First-principles data

* Sr11CaSi4Se10 (space group No. 11): HSE calculated smallest direct gap 1.80 eV, calculated band gap including spin-orbit coupling 1.57 eV
* Fe3Ni5Al (space group No. 65): r²SCAN volume per atom 11 A^3/atom
* Ba4Al6O12(O2) (space group Fmm2): HSE calculated band gap 4.3 eV
* Ba3AgCdS3F3 (space group No. 59): r²SCAN net spin moment 0.0 μB per atom
* BeF2 (space group No. 12): HSE calculated band gap 10.5 eV
* Be2SnGeP4 (space group No. 17): r2SCAN+rVV10 net spin moment 0.0 μB per atom
* PtSbAs (space group P213): r2SCAN+rVV10 shear elastic modulus 84 GPa, elastic modulus (E) 210 GPa
* Ta2W4PdAu (space group No. 51): r²SCAN incompressibility 262 GPa
* Cu3S2(0001) (space group No. 166), slab: large: RPBE hydrogen adsorption energy calculated with the RPBE functional 0.55 eV
* Ca14Ac7P6NI28 (space group No. 1): HSE calculated smallest direct gap 2.46 eV
* TaFeAl (space group No. 74): r²SCAN density 10.21 g/cm³, energy relative to the most stable decomposition products 1 meV per atom, cohesive energy 5.72 eV atom⁻¹, density of states at the Fermi level 0.48 per eV per atom
* PdPbGe (space group No. 198): r²SCAN density 9.50 g/cm³, energy relative to the most stable decomposition products 160 meV per atom, cohesive energy 3.71 eV atom⁻¹, density of states at the Fermi level 0.45 per eV per atom